{"compound": "a-InGaZnO4 cooled at a rate of 270 × 10¹² K/s", "system": "In atom (bonded to 6 O; 2.33 Å from the defect) at an O vacancy holding two H (charge +2; as one H on metal and a hydroxyl; the missing O was bonded to 1 In, 1 Ga and 2 Zn; nearest metals Ga at 1.8 Å, Zn at 2.1 Å, In at 2.3 Å, Zn at 2.5 Å and Zn at 3.3 Å)", "method": "LAK on r2SCAN geometries", "remark": "such values missed their lab check, which had only other elements; a learned potential made the glass", "quadrupole coupling C_Q of ¹¹⁵In [MHz]": 187}